{"formula": "P diffusion along the Σ5(310)[001] STGB in fcc Rh", "xc": "RPBE", "remark": "the same calculation in r2SCAN missed its lab check", "relative energy of substitutional P, referenced to the most stable P state there [eV]": 0.41, "energy of the P_Rh–V_Rh pair relative to the most stable P state there [eV]": 1.19, "P interstitial(cy) energy relative to the P ground-state configuration there [eV]": 0.00}